α-cristobalite SiO2(101) with 4.9 single silanols per nm², etch step (*O)3Si(SH) + HF(g) → (*O)2SiF(SH) + *OH (HF breaking the Si-O back bond), 1.63 nm² cell; r2SCAN+rVV10; equilibrium length of the product's new Si-F bond 1.60 Å; equilibrium length of the product's new O-H bond 0.96 Å
Si(111) with a full layer of F, one on each top Si atom, etch step (*Si)3SiF + FNO(g) → (*Si)2SiF2 + *Si(NO) (FNO breaking the Si-Si back bond), 1.15 nm² cell; r2SCAN+rVV10 (remark: other bonds change too); d_Si-F (new bond, product) 1.57 Å; d_Si-N (new bond, product) 1.97 Å